Simulation summary

MoSn2O6 in P42/mnm, #136
functional: HSEsol
calculated direct band gap: 1.81 eV
calculated Eg (with SOC): 1.81 eV
density: 6.84 g/cm3
E_compound − E_competing phases: 48 meV per atom

Y3Ni6Ga2 in Im-3m
functional: r2SCAN
incompressibility: 112 GPa

Zr2Te3 in P-31c, #163
functional: r²SCAN, from the optical spectrum
ωp,intra: 2.39 eV

NiBa3O4(01-15) in R-3c, #167
functional: r2SCAN
remark: perhaps lowered by a distortion
specific surface energy: 0.7 J/m2

α-zinc pyrovanadate in C2/c, #15
functional: r²SCAN's bands fitted to HSE06's (with spin-orbit coupling)
band gap used in the calculation (HSE06 with spin-orbit coupling): 4.04 eV

AlCu2BS4 in I-4, #82
functional: r²SCAN, harmonic
lowest Γ-point optical phonon frequency (r2SCAN, negative if imaginary): 91 cm⁻¹
max. phonon frequency at q = 0 (r2SCAN, without NAC): 604 cm⁻¹
minimum r2SCAN phonon frequency at cell-doubling zone-boundary points (negative if imaginary): 80 cm⁻¹
most negative vibrational frequency with the r2SCAN meta-GGA (0 if all frequencies are real): 0 cm⁻¹
highest r2SCAN phonon frequency: 634 cm⁻¹
r²SCAN mean phonon frequency: 296 cm⁻¹

SnIn4Se8 in R3m, #160
functional: HSE06 with spin-orbit coupling where it matters, at 300 K
electron density-of-states effective mass (HSE06): 0.08 m_0

Co3Fe2Ge in P-3m1, #164
functional: r2SCAN
density: 8.62 g/cm3
E_compound − E_competing phases: 5 meV per atom
crystal binding energy relative to isolated atoms: 4.77 eV per atom
Fermi-level density of states: 0.17 per eV per atom